r²SCAN with semicore states run on melt-quenched amorphous InGaZnO4 (quench rate 270 K/ps), Zn atom (bonded to 4 O at 1.93 to 2.18 Å), no defects, quench #4 (remark: such values missed their lab check; a learned potential made the glass) finished: quadrupole coupling C_Q of ⁶⁷Zn = 26.7 MHz